Calculated properties

Task: estimate the GGA-PBEsol result for the Au solute atom at the (111) surface of nickel (space group Fm3̄m) (surface: unreconstructed (557), step type: A, terrace width: 12.0 Å, step length per Au: 7.3 Å, substitution site: mid-terrace Ni (top layer)).
Answer: magnetic moment of Au 0.0 μB